DFT results

[hybrid DFT (HSE06)] tetragonal La3RhSe2 (I4/mmm): average DOS within approximately ±0.2 eV of the Fermi level = 0.547 states/eV per atom
[MACE-MPA-0 (machine-learned potential)] cubic ScWCr4 (F-43m): bulk elastic modulus = 165 GPa
[hybrid DFT (HSE06)] ZnTe (P6422), Ge substituting for Zn, 1 in 12: calculated largest gap near E_F = 1.177 eV, calculated occupied-unoccupied gap = 1.177 eV [measured: undoped ZnTe (cubic, F-43m): band gap = 2.26 eV (300 K)]
[PBEsol+SOC] tetragonal DyRuAsO(100) (P4/nmm), film 4.0 angstroms in thickness: work function φ = 4.38 eV
[HISS] orthorhombic LuCuPbSe3 (Cmcm): mean atomic volume = 23.6 Å3/atom
[WC] monoclinic PbSnSeTe (P2/m), Te_Sn^0, supercell size: 32 atoms, reference: pure elements (remark: doubtful: it includes the strain energy of another functional's geometry): defect formation enthalpy ΔH_f = 1.48 eV
[DFT (PBEsol)] trigonal Rh2Pd7(10-10) (P-31m), film 12.3 angstroms in thickness: work function φ = 4.83 eV
[GW (G₀W₀@r²SCAN)] triclinic ordered Ta1.5Nb0.5O5 (P1): calculated largest gap near E_F = 4.515 eV, calculated occupied-unoccupied gap = 4.515 eV
[PBEsol+DMFT] hexagonal ZrNiCuAl (P-6m2), Hf_Zr (8-fold site), sublattice concentration 1/8: highest long-lived on-site d-electron moment in the paramagnetic (PM) phase = 0.067 Bohr magnetons, largest unscreened (instantaneous) d-shell local moment = 1.010 Bohr magnetons
[DFT (PBEsol)] monoclinic PdNi2Se2 (C2/m), Pt_Ni, sublattice concentration 1/16: substitution energy E_sub = 0.53 eV
[DFT (PBEsol)] Ni4Cu3Al (I4/mmm), (100) surface, 7.2 Å film: work function φ = 4.87 eV
[HSE06+D3] monoclinic Ti2SnPtSe8 (C2/m), 2D form, 2-layer: calculated minimum direct band gap = 1.195 eV
[hybrid DFT (HSE06)] trigonal CsPbTlCl6(11-20) (P312), film 7.2 angstroms in thickness: E_vac − E_CBM = 4.15 eV
[PBEsol+D3(BJ)] triclinic In2SbAsS6Se2 (P1) (remark: doubtful: it includes the strain energy of another functional's geometry): excess enthalpy over a mechanical mixture of P1 InAsS3Se and P1 InSbS3Se = 1.943 meV/atom
[r²SCAN+rVV10] rhombohedral Mn3PtS8 (R-3m), 2D form, 2-layer: net magnetization = 0.75 μ_B/atom
[DFT (r2SCAN)] cubic Zr3VNi8Ga4 (Pm-3m): mean atomic volume = 13.4 Å3/atom
[DFT (r2SCAN)] hafnium disulphide (HfS2), 2D form: lattice parameter a = 3.649 Å, thickness between the outermost atoms = 2.863 Å
[r²SCAN+SOC] In7As3Sb4 (C2/m), Si substituting for In (next to 1 As and 5 Sb), 1 in 21: average DOS within approximately ±0.4 eV of the Fermi level = 0.458 states/eV per atom
[DFT (PBEsol)] cubic W3Cr(110) (Fm-3m), film 4.4 angstroms in thickness: work function φ = 4.68 eV
[DFT (PBEsol)] tetragonal Mg8LaZn4 (I4/mmm), In_Zn (site 1 of 2), sublattice concentration 1/16: substitution energy E_sub = -0.15 eV
[SOGGA11] orthorhombic Ta3W3Mo2 (Amm2), Hf_Ta (next to 2 Mo, 2 Ta and 4 W), sublattice concentration 1/12: average DOS within approximately ±0.4 eV of the Fermi level = 0.628 states/eV per atom
[DFT (r2SCAN)] tetragonal MgHf12Al3 (P4/mmm), H_i^0, 32-atom host supercell: largest host-atom relaxation distance = 0.019 Å
[EV93] monoclinic SrTiP2O8 (C2/c), Cl_O (site 4 of 4), doped with 6.25% chlorine: calculated largest gap near E_F = 2.503 eV, calculated occupied-unoccupied gap = 0.000 eV [measured: undoped SrTiP2O8 (phase not stated): optical gap = 3.6 eV (UV absorption edge, UV-Vis absorption)]
[DFT (PBEsol)] tetragonal TaCo2Al5(100) (I4/mmm), film 5.8 angstroms in thickness: E_surf = 2.31 J/m^2
[r²SCAN+D3(BJ)-ATM] orthorhombic Cu2HgSnSe2Te2 (Fmm2): average DOS within approximately ±0.4 eV of the Fermi level = 0.138 states/eV per atom
[PET-MAD-S 1.6 (machine-learned potential)] Ca2Pd2Cu4P5 (I4/mmm), neutral Ca vacancy, 26-atom cell, from the pure elements: defect formation enthalpy ΔH_f = 3.26 eV
[r²SCAN+rVV10+SOC] rhombohedral Sc2SbS(10-10) (R-3m), film 9.9 angstroms in thickness: average DOS within approximately ±0.2 eV of the Fermi level = 0.569 states/eV per atom
[DFT (PBEsol)] orthorhombic UNi3Pt2 (Imm2): mass per unit volume = 15.38 g/cm³, mean nearest-neighbour (NN) spacing = 2.574 Å, lattice parameter a = 4.830 Å, cell parameter along the b axis = 5.190 Å, lattice constant c = 6.931 Å, average distance d_avg from Pt to the 6 nearest atoms = 2.517 Å
[EV93] rhombohedral CdInAsS(11-20) (R3m), film 6.3 angstroms in thickness: ionization energy = 5.05 eV
[LC-ωPBE] H2CuSe2O6 (P21/c), Cr substituting for Cu, 1 in 4 (remark: not the ground state): calculated occupied-unoccupied gap = 4.897 eV, net spin magnetic moment per cell = 5 Bohr magnetons, largest local magnetic moment (spin contribution) = 2.590 Bohr magnetons
[HSE12s] Sc3Ga, (10-10)-oriented film, about 11 Å thick, with magnesium in place of the outermost scandium: calculated band gap = 0.00 eV
[BLYP] Ag2Cr3TaS8 (P2/m) (remark: not the ground state): largest local magnetic moment (spin contribution) = 2.800 Bohr magnetons